Calculated properties

## NO on Rh(111), simulation cell of 1.01 nm² in the surface plane
r²SCAN+rVV10//rev-vdW-DF2 results
remark: the slab's lower magnetic state isn't used
mean adsorption energy per adsorbate (negative if bound) (1.0 per nm²): -2.76 eV
mean adsorption energy per adsorbate (negative if bound) (4.0 per nm²): -2.72 eV
mean adsorption energy per adsorbate (negative if bound) (6.0 per nm²): -2.68 eV
mean adsorption energy per adsorbate (negative if bound) (7.9 per nm²): -2.65 eV
mean adsorption energy per adsorbate (negative if bound) (9.9 per nm²): -2.52 eV
mean adsorption energy per adsorbate (negative if bound) (11.9 per nm²): -2.37 eV

## orthorhombic titanium silicide (TiSi) (#62), O interstitial defect (O_{i}), energetically most favorable site, gaseous O2 as the O reservoir
r²SCAN+rVV10 on rescaled r²SCAN geometries results
remark: not checked against measurements
solution energy (without zero-point energy): -1.41 eV
solution energy (with zero-point energy from r2SCAN): -1.36 eV